Calculated properties

r2SCAN on HSE06 geometries gives Al on Si's site next to N on O's site in HfSiO4 (I41/amd) (charge +3, spin 1/2, about C1 symmetry) a net spin on all the Al atoms of 0.00 electrons, a net spin on all the Hf atoms of 0.03 electrons, a net spin on all the N atoms of 0.70 electrons, a net spin on all the O atoms of 0.27 electrons and a net spin on all the Si atoms of 0.00 electrons.
r²SCAN predicts that a substitutional Li impurity at the Ga site (LiGa) in ordered Ga0.125Al0.875N (Cm) (an ordered alloy) has a Bader charge of the Li atom (defect charge -2) of 0.87 e.
RPBE//rev-vdW-DF2 gives the reaction 2 Co(tmeda)Cl2(g) + SiCl4(g) + 4 H2(g) → Co2Si(s) + 2 tmeda(g) + 8 HCl(g) (tmeda: tetramethylethylenediamine) (remark: this method missed its lab check, putting depositions too far uphill) an electronic reaction energy of 2.54 eV, a reaction free energy with each gas at 1 bar (200 °C) of 0.21 eV, a reaction free energy with each gas at 1 bar (300 °C) of -0.24 eV and a reaction free energy with each gas at 1 bar (400 °C) of -0.68 eV.
optB88-vdW on rev-vdW-DF2 geometries gives an ordered monolayer of the phosphonic acid C6H2F5O3P (R-PO(OH)2 → RPO3H* + ½ H2, R = pentafluorophenyl) on bare Al(111) (4.15 molecules per nm², 2 per cell) (remark: not checked against measurements; noisy by about 0.05 eV) a work function of the uncoated surface of 4.21 eV.
r²SCAN predicts that the N-Si pair (NO–SiLa) in A-type La2O3 (charge 0, at a 4-fold site of O, C1 but nearly Cs symmetry, local vibrational mode: the highest of 5, mainly a stretch of Si-N) (remark: its lab check passed, but had no case like this) has a harmonic wavenumber of 867 cm-1, a harmonic wavenumber (³⁰Si in place of ²⁸Si at the defect's Si) of 858 cm-1 and a harmonic wavenumber (¹⁵N in place of ¹⁴N at the defect's N) of 849 cm-1.
HSE06 predicts that a dangling bond on a Si atom back-bonded to three Si atoms, with Cl added, near the interface between Al2O3 and Si(001) (0.6 Å into the Si from interface 2, the lower (001) face of Si against Al2O3) (remark: one site in one model; the site was built around H, so may be tight; a lower structure may be missing; not checked against measurements) has a binding energy (positive if bound) relative to a free Cl atom (charge 0 before and after) of 4.04 eV, a binding energy (positive if bound) relative to a free Cl atom (Fermi level at the VBM of Si) of 4.02 eV, a binding energy (positive if bound) relative to a free Cl atom (Fermi level at mid-gap of Si) of 4.04 eV and a binding energy (positive if bound) relative to a free Cl atom (Fermi level at the CBM of Si) of 3.67 eV.
PBEsol gives antipolar orthorhombic (Pbca) HfO2 with Ti on 12.5% of the cation sites (clamped to the polar phase's (001) plane at -2% biaxial strain, in its own lowest orientation, one quasi-random Hf28Ti4O64 cell) (remark: not checked against measurements) a calculated band gap (counting any defect levels) of 2.94 eV.
PBEsol on HSE06 geometries gives the B-Li pair (BMg–LiMg) in periclase (MgO) (charge -1, spin 1/2, about Cs symmetry, nucleus: Li with 6 O at 2.06 to 2.18 Å and 1 B at 2.50 Å, part of the defect, 2.5 Å from the atom with the most spin) an isotropic ⁷Li hyperfine coupling a of 5.28 MHz, an axial ⁷Li hyperfine coupling b (A∥ = a + 2b) of 0.68 MHz, a quadrupole coupling eQVzz/h of ⁷Li of 0.01 MHz and a net spin on the atom (in its Voronoi cell) of 0.005 electrons.
r2SCAN ΔSCF on r2SCAN+rVV10 geometries predicts that a C atom (bonded to 3 H and N; one of 4 alike) of intact adsorbed SiMe2(NMe2)2 on adsorbate-free Pd(111) (coverage 0.95 per nm²) (remark: not checked against measurements) has a core-level C 1s binding-energy shift (relative to C bonded to 3 H and N in gaseous SiMe2(NMe2)2, after adding the adsorbate-free surface's work function) of -0.29 eV, an initial-state part of the C 1s shift (relative to C bonded to 3 H and N in gaseous SiMe2(NMe2)2, after adding the adsorbate-free surface's work function) of 2.06 eV and a final-state (screening) part of the C 1s shift (relative to C bonded to 3 H and N in gaseous SiMe2(NMe2)2, after adding the adsorbate-free surface's work function) of -2.35 eV.
rev-vdW-DF2 predicts that the band of the Si-O stretch of O bonded to Hf and Si (mixed with the Hf-O stretch of O bonded to Hf and Si; one mode per cell) at the reacting site before the step O-H* + O-HfCl3* → (O)2HfCl2* + HCl (earlier: HfCl4 binds at O-H and loses Cl as HCl) on 2×1-reconstructed (100) face of silicon with each row consisting of identically oriented OH–Si–Si–H dimers (1.2 nm² cell) has a harmonic wavenumber of 908 cm-1.
RPBE//r2SCAN+rVV10 gives the etch step *Ga + *OH + HCl(g) → *Ga-Cl + H2O(g) (HCl turning OH into H2O) on GaAs(110), with one OH on each top Ga and one H on each top As (1.35 nm² cell) (remark: not checked against measurements; a higher saddle may lie on the way; the saddle covers only a later part of the step; the surface is metastable, as it has a lower form) an activation barrier (from the start of the path) of 0.26 eV, a transition-state energy (relative to the separated reactants) of -0.05 eV and an overall barrier (largest rise from any state to a later one, desorption included) of 0.26 eV.
HISS predicts that Cl on O's site in amorphous In-Ga oxide (In:Ga = 2:1) (Fermi level at the conduction band minimum, against ½Cl2 and ½O2) (remark: a learned potential made the glass; not checked against measurements; some sites trap no further electrons) has a standard deviation over sites of the formation energy (charge +1) of 0.33 eV.
DD-RSH-CAM gives Rh on Hf's site in HfZrO4 (P21) (an ordered alloy) (remark: less sure for a partly filled d or f shell) a transition level above valence band (-1/-2) of 4.10 eV, a transition level below conduction band (-1/-2) of 2.62 eV, a transition level above valence band (-2/-3) of 5.00 eV and a transition level below conduction band (-2/-3) of 1.73 eV.
TASK predicts that interstitial H near the interface of nitrided SiO2 on Si0.75Ge0.25(110) strained to Si (5.1 Å into the amorphous SiO2 from interface 2, bonded to 1 O at charge +1, bonded to 1 Si at charge -1) (remark: one site in one model; one charge is only metastable; its depth differs with its charge; the same calculation in HSE06 missed its lab check) has a transition level above valence band of Si0.75Ge0.25 (+1/0) of 0.92 eV and a transition level above valence band of Si0.75Ge0.25 (0/-1) of -0.76 eV.
r²SCAN predicts that an O vacancy with 2 N in place of 2 O beside it near the interface of amorphous Al2O3 on β-Ga2O3(-201) (1.1 Å into the β-Ga2O3 from interface 1) (remark: one site in one model; a metastable level in HSE06; involves a charge at which two N have bonded as N2 or its anion; the defect moves or rebonds away from this site; includes a wider rearrangement of the stack; a broken-symmetry spin state; the same calculation in HSE06 missed its lab check) has a transition level above valence band of β-Ga2O3 (+3/+2) of 0.41 eV.
r2SCAN+rVV10 gives the band of the C-C stretch of CH3 bonded to C (mixed with the rock of CH3 bonded to C; one mode per cell) at the reacting site after the step Ge-H* + Hf(NEtMe)4 → Ge-NEtMe* + HfH(NEtMe)3 on H-passivated Ge(100)-2×1 surface made up of H–Ge–Ge–H dimers (1.3 nm² cell) (remark: the product may have lower forms) a mean length of the stretching bonds of 1.521 Å, a Cartesian force constant between the bond's two atoms (along the bond) of 18.0 eV/Å² and a share of the named motion in the band of 42 %.